Si(001)-2×1 with all other surface sites capped by H, band of the twist of SiH2 bonded to two Si (mixed with the rock of SiH3 bonded to Si; wag of SiH2 bonded to two Si; one mode per cell) at the reacting site after the step Si2H6(g) → Si2H5* + H* (at the two atoms of one dimer (bare Si and bare Si)), cell area 2.4 nm²
functional: r2SCAN+rVV10
remark: the product may have lower forms
band position (harmonic approximation): 670 cm-1
harmonic frequency of the deuterated isotopologue (D replacing H): 496 cm-1

alpha-quartz SiO2 (P3_221), B interstitial defect (B_i), charge +3, C2 symmetry, local vibrational mode: the 2nd highest of 4, in a phonon gap
functional: r²SCAN
remark: its lab check passed, but had no case like this
harmonic wavenumber ν̃: 962 cm-1
ω_harm (defect B: ¹¹B → ¹⁰B): 971 cm-1